Crystal & Symmetry & System & Theory & Remark & Result \\
\hline
cadmium tetraphosphide & P2$_1$/c, #14 & uniaxial ε_[001] = +2.25%, ε$_⊥$ = 0 & SevenNet-0 (machine-learned potential) & - & strain-induced change in total energy 2.099 meV/atom; uniaxial normal stress (compression negative) 1.408 GPa \\
W3MoS3Se5 & P3m1 & -3% uniaxial strain along [11-20] & SevenNet-l3i5+D3(BJ) (machine-learned potential) & - & strain-induced change in total energy 7.332 meV/atom; uniaxial normal stress (compression negative) -4.153 GPa \\
Ga$_5$InP$_3$As$_3$ & Pm, #6 & uniaxial ε_[001] = +3%, ε$_⊥$ = 0 & GFN1-xTB (tight binding) & - & strain-induced change in total energy 7.307 meV/atom; uniaxial normal stress (compression negative) 3.236 GPa \\
wurtzite boron nitride & - & (0001)-plane biaxial strain: +2.4% & PBE+D4 & - & strain-induced change in total energy 21.30 meV/atom; mean in-plane stress σ$_∥$ (positive = tensile) 23.31 GPa \\
gadolinium oxyselenide & P$\bar{3}$m1, #164 & under uniaxial strain of +0.75% in the [0001] direction & SevenNet-l3i5+D3(BJ) (machine-learned potential) & - & strain-induced change in total energy 0.409 meV/atom; uniaxial normal stress (compression negative) 0.977 GPa \\
InGaAlP3 & P3m1 & -1% biaxial strain in the (0001) plane & PET-OMat-S (machine-learned potential) & - & strain-induced change in total energy 2.232 meV/atom; mean in-plane stress σ$_∥$ (positive = tensile) -1.602 GPa \\
strontium aluminum tantalate & P4/mmm, #123 & +2% (001) biaxial strain, out-of-plane dimension fixed & PBEsol & - & strain-induced change in total energy 12.75 meV/atom; mean in-plane stress σ$_∥$ (positive = tensile) 8.442 GPa \\
Zn$_2$SSe & P3m1, #156 & (0001)-plane biaxial strain: +0.75% & RPBE & - & strain-induced change in total energy 0.881 meV/atom; mean in-plane stress σ$_∥$ (positive = tensile) 0.872 GPa \\
Zn$_5$MgO$_6$ & P3m1, #156 & (10$\bar{1}$0)-plane biaxial strain: -0.8% & MACE-MPA-0+D3(BJ) (machine-learned potential) & - & strain-induced change in total energy 0.853 meV/atom; mean in-plane stress σ$_∥$ (positive = tensile) -1.407 GPa \\
Al$_2$Mg$_3$N$_4$ & C2/c, #15 & under uniaxial strain of +2.4% in the [100] direction & PBEsol & - & strain-induced change in total energy 2.023 meV/atom; uniaxial normal stress (compression negative) 2.480 GPa \\
Si4GeC3 & P-43m & +2% uniaxial strain along [111], other dimensions held & MACE-MPA-0 (machine-learned potential) & - & strain-induced change in total energy 4.716 meV/atom; uniaxial normal stress (compression negative) 5.805 GPa \\
rock-salt sodium bromide & - & +2.4% (001) biaxial strain, out-of-plane dimension fixed & PBE+D3(BJ) & - & strain-induced change in total energy 5.008 meV/atom; mean in-plane stress σ$_∥$ (positive = tensile) 1.237 GPa \\
tetragonal barium titanate & - & under uniaxial strain of -0.5% in the [100] direction & MACE-MPA-0 (machine-learned potential) & - & strain-induced change in total energy 0.190 meV/atom; uniaxial normal stress (compression negative) -0.900 GPa \\
delta-SnAu & - & under uniaxial strain of +2% in the [11$\bar{2}$0] direction & PBEsol & doubtful & strain-induced change in total energy 0.570 meV/atom \\
NbTaLi$_2$O$_6$ & R3, #146 & (0001)-plane biaxial strain: +4.5% & PBEsol & doubtful: it includes the strain energy of another functional's geometry & strain-induced change in total energy 59.34 meV/atom \\
palladium ditelluride & P$\bar{3}$m1, #164 & under uniaxial strain of -2% in the [1$\bar{1}$00] direction & MACE-MPA-0 (machine-learned potential) & - & strain-induced change in total energy 1.894 meV/atom; uniaxial normal stress (compression negative) -1.183 GPa \\
Cd$_2$SeTe & P3m1, #156 & (0001)-plane biaxial strain: +0.75% & bond-order (force field) & - & strain-induced change in total energy 0.955 meV/atom; mean in-plane stress σ$_∥$ (positive = tensile) 0.642 GPa \\
cubic strontium titanate & Pm$\bar{3}$m, #221 & under uniaxial strain of +1.2% in the [110] direction & rigid-ion Morse (force field) & - & strain-induced change in total energy 1.341 meV/atom; uniaxial normal stress (compression negative) 2.946 GPa \\
Mo$_2$Ti & Fmmm, #69 & (010)-plane biaxial strain: +1% & MACE-MPA-0 (machine-learned potential) & - & strain-induced change in total energy 3.051 meV/atom; mean in-plane stress σ$_∥$ (positive = tensile) 3.004 GPa \\
Zn$_4$Cd$_3$MgO$_8$ & Pm, #6 & under uniaxial strain of +1.5% in the [001] direction & MACE-MPA-0 (machine-learned potential) & - & strain-induced change in total energy 1.145 meV/atom; uniaxial normal stress (compression negative) 1.792 GPa \\
IrRuO$_4$ & Cmmm, #65 & -2.25% (100) biaxial strain, out-of-plane dimension fixed & MACE-MPA-0 (machine-learned potential) & - & strain-induced change in total energy 23.86 meV/atom; mean in-plane stress σ$_∥$ (positive = tensile) -16.54 GPa \\
Zn$_2$GeSiN$_4$ & Pc, #7 & (100)-plane biaxial strain: -0.5% & PET-OMat-S (machine-learned potential) & - & strain-induced change in total energy 0.676 meV/atom; mean in-plane stress σ$_∥$ (positive = tensile) -2.005 GPa \\
willemite-II Si3N4 & I-43d & +1% biaxial strain in the (001) plane & vdW-DF-C09 & - & strain-induced change in total energy 1.949 meV/atom; mean in-plane stress σ$_∥$ (positive = tensile) 3.434 GPa \\
half-Heusler BiNiSc & - & (001)-plane biaxial strain: -0.8% & SevenNet-0 (machine-learned potential) & - & strain-induced change in total energy 1.125 meV/atom; mean in-plane stress σ$_∥$ (positive = tensile) -1.121 GPa \\